DFT results

ordered PbS₀.₅Se₀.₅, two-dimensional structure, uniaxial strain of +2% in the sheet plane, transverse to the shortest primitive vector; LDA (remark: doubtful); CBM depth below vacuum 3.4 eV
SrLa₂CoO₅ (I4/mcm, tetragonal); r2SCAN; highest spin moment of any atom 2.520 Bohr magnetons
ordered In₀.₇₅Ga₀.₂₅H₃ (R3̄m, rhombohedral); r2SCAN; conduction-band effective mass 0.28 m0
CeLuB6C6 (R3m); PBEsol (remark: doubtful); DOS within ~0.4 eV of EF 0.461 states/eV per atom
TiSnF₈, two-dimensional structure, biaxial in-plane strain ε = +2%; PBEsol; CBM depth below vacuum 6.5 eV
delafossite YCuO₂ (R3̄m, rhombohedral), +1% strain applied along the [0001] axis; PBE0; calculated band-gap energy 4.7 eV [expt.: unstrained YCuO2 (phase not stated): optical gap 3.5 eV]
CaF2-type cobalt disilicide; SevenNet-l3i5 (machine-learned potential); incompressibility 182 GPa [expt.: CoSi2 (Fm-3m): bulk modulus 158 GPa (298 K, 660 A film on Si(100), from fitted C11 and C12, Brillouin scattering)]
CdZnO2 (R3m), +2% biaxial strain in the (0001) plane; PBEsol0; calculated Eg^dir 1.939 eV
Ge2AlTaO6 (P4/mmm); revPBE; volume per atom 12 A^3/atom
B4N3P (P3m1); MS2 (remark: doubtful: it includes the strain energy of another functional's geometry); E_f -0.7 eV per atom
MoCu (P4/nmm, tetragonal), fixed TiCu cell; LDA (VWN); DOS within ~0.2 eV of EF 0.684 states/eV per atom; average Fermi velocity 3.803 10⁵ m/s
Hg₂Mn₂N (Cmmm, orthorhombic); TPSS; magnetic moment per atom 0.0 Bohr magnetons per atom
TaMoRuCo (Pmmm, orthorhombic); MACE-MPA-0 (machine-learned potential); volume per atom 15 A^3/atom
Ba₂ZrPbO₆ (P4/mmm, tetragonal), ε_biax = -0.5% in the (110) plane; vdW-DF-C09; energy difference ΔE with respect to the unstrained lattice 0.743 meV per atom; mean in-plane normal stress in the tension-positive convention -1.586 GPa
1T-SnSe2 (P-3m1), +5.4% shear strain between [1-100] and [0001]; LDA (remark: without LO-TO splitting); top zone-centre optical mode 243 cm^-1
CsPt2Se3 (R-3m), +1% biaxial strain in the (10-10) plane; PET-OMat-S (machine-learned potential); energy difference ΔE with respect to the unstrained lattice 0.981 meV per atom; mean in-plane normal stress in the tension-positive convention 0.469 GPa